Task: estimate the SevenNet-0+D3(BJ) (machine-learned potential) result for a neutral F interstitial in CaSrF4 (R-3m) (24-atom cell, from the pure elements).
Answer: formation enthalpy 0.13 eV

Q: What does r2SCAN give for the (100) surface of HfGeO4 (Cmmm) (9.7 Å film)?
A: The computed energy gap is 1.25 eV.

Q: What does HSE06@PBE give for an O dopant on a F site (site 3 of 3) in CdMg3F8 (cadmium magnesium fluoride) (C2/m, No. 12) (6.25% O)?
A: The computed HOMO-LUMO gap is 3.757 eV, the total spin magnetic moment of the cell is 1 μB and the maximum local spin moment is 0.517 μB.

Task: estimate the r2SCAN result for a (110)-oriented intermetallic AgCu2Al3 surface (P2/m, No. 10) (4.8 Å film).
Answer: mean NN distance 2.405 Å, separation of the film's two opposite outermost atomic planes 2.943 Å and closest atom–atom distance 2.374 Å

Q: What does r²SCAN+SOC give for TiTaSi2 (P-6m2)?
A: The mean density of states in a window of roughly ±0.4 eV centred on EF is 0.456 states/eV per atom.

Task: estimate the PBEsol result for the (010) surface of TaVF (Cm) (4.6 Å film).
Answer: mean density of states in a window of roughly ±0.2 eV centred on EF 0.498 states/eV per atom

Task: estimate the r2SCAN result for a (0001)-oriented intermetallic Al2Cu surface (P-3m1, No. 164) (18.7 Å film).
Answer: mean density of states in a window of roughly ±0.2 eV centred on EF 0.377 states/eV per atom

Task: estimate the PBE result for W2MoSi6 (C2/m).
Answer: length of lattice vector a 12.06 Å, lattice constant b 4.565 Å, c-axis lattice parameter 4.552 Å, volumetric mass density 8.526 g/cc, mean NN distance 2.610 Å and lattice parameter β (conventional cell) 100.7 degrees

Q: What does HSE06 give for an As dopant on a Se site in Sn3S4Se2 (P-3m1, No. 164) (1 in 8) (remark: doubtful)?
A: The total spin magnetic moment of the cell is 1 μB.

Task: estimate the PBEsol result for the (11-20) surface of hexagonal La2O2S (P-3m1) (8.0 Å film).
Answer: specific surface energy 0.96 J/m²

Task: estimate the MACE-MPA-0 (machine-learned potential) result for a neutral vacant Se site (next to 1 Al and 3 Ni) in LiAlNi4Se8 (lithium aluminum nickel selenide) (I-4m2, No. 119) (28-atom cell, from the pure elements).
Answer: formation enthalpy 1.27 eV

Task: estimate the PET-MAD-S 1.6 (machine-learned potential) result for a neutral N vacancy (site 4 of 4) in Ti7NbN8 (C2/m) (32-atom cell, from the pure elements).
Answer: formation enthalpy 1.95 eV

Task: estimate the PBEsol result for a (100)-oriented Ga2AlPAs2 surface (I-4m2, No. 119) (4.0 Å film).
Answer: computed energy gap 1.62 eV

Task: estimate the MACE-MPA-0 (machine-learned potential) result for Ti2GeO6 (C2, No. 5) (remark: doubtful: the cell and its end members may not have kept one structure).
Answer: mixing enthalpy with respect to P3221 TiO2 and P3221 GeO2 -7.790 meV/atom

Q: What does PBEsol give for a neutral Mn-on-Te antisite in Mn3SeTe2 (P-3m1) (24-atom cell) (remark: doubtful)?
A: The mean density of states in a window of roughly ±0.4 eV centred on EF is 0.660 states/eV per atom, the spin polarization ratio near the Fermi energy is -21.86 %, the total spin magnetic moment of the cell is 45.77 μB and the maximum local spin moment is 4.070 μB.

Task: estimate the PBEsol result for the (001) surface plane of BaPtAs (barium platinum arsenide) (P2_13, No. 198) (13.4 Å film).
Answer: specific surface energy 0.79 J/m²

Task: estimate the MACE-MPA-0+D3(BJ) (machine-learned potential) result for a S dopant on a Cl site in cubic strontium chloride (1 in 16).
Answer: ΔE_sub 3.16 eV

Q: What does PBE give for a Sb dopant on a Te site in CuBiOTe (P4/nmm, No. 129) (1 in 8) (remark: doubtful)?
A: The ΔE_sub is 0.61 eV.

Task: estimate the PBEsol result for the (100) surface plane of YSc5N6 (yttrium scandium nitride) (C2/m, No. 12) (14.6 Å film) (remark: doubtful: it includes the strain energy of another functional's geometry).
Answer: specific surface energy 2.91 J/m²

Task: estimate the optB86b-vdW result for a two-dimensional (2D) nanosheet of niobium oxide diiodide (NbOI2) (C2, No. 5) (2 layers).
Answer: valence band maximum below the vacuum level 5.38 eV

Task: estimate the PBEsol result for an Ir dopant on a Pd site in vacancy-ordered double perovskite Cs2PdI6 (1 in 4).
Answer: length of lattice vector a 11.19 Å, doped-site bond distance d_avg, averaged over the 6 nearest neighbours 2.668 Å and relative change in volume per atom 0.955 %

Q: What does PET-OMAD-S (machine-learned potential) give for thallium indium disulfide-III?
A: The formation energy from the elements is -0.55 eV per atom.

Q: What does r2SCAN give for a neutral vacant Sb site (site 3 of 3) in BiSb3Se3Te3 (Cm, No. 8) (30-atom cell, from the pure elements) (remark: doubtful: it includes the strain energy of another functional's geometry)?
A: The formation enthalpy is 2.01 eV.

Task: estimate the r2SCAN result for a two-dimensional (2D) nanosheet of BiScSTe2 (remark: doubtful).
Answer: valence band maximum below the vacuum level 6.23 eV

Q: What does WC give for α-germanium?
A: The mean density of states in a window of roughly ±0.2 eV centred on EF is 0.019 states/eV per atom.

Q: What does revPBE give for a neutral native Si interstitial in HfZr3Si4S4 (I4mm, No. 107) (24-atom cell)?
A: The computed HOMO-LUMO gap is 0.000 eV.

Task: estimate the r2SCAN result for the (100) surface plane of CsRbO2 (cesium rubidium oxide) (Imm2, No. 44) (4.2 Å film).
Answer: electron affinity χ 0.54 eV

Q: What does PBEsol give for the (100) surface plane of Tl2NiSnTe4 (thallium nickel tin telluride) (I-42m, No. 121) (8.4 Å film) (remark: doubtful)?
A: The spin polarization ratio near the Fermi energy is -47.91 %.

Q: What does HSE06@PBE give for a (11-20)-oriented Mg2PBr surface (R3m, No. 160) (4.2 Å film)?
A: The computed energy gap is 2.55 eV.

Q: What does LDA give for a sheet of NbSSe (P-3m1) (3 layers)?
A: The mean density of states in a window of roughly ±0.2 eV centred on EF is 0.886 states/eV per atom.

Task: estimate the r²SCAN+D3(BJ) result for Sb4Se3Te3 (C2/m, No. 12).
Answer: volume per atom 29.9 Å^3/atom

Task: estimate the PET-OMat-S (machine-learned potential) result for Co5Ge2Si3 (C2/m, No. 12) (remark: without LO-TO splitting).
Answer: highest-frequency Γ mode without LO–TO splitting 353 cm^-1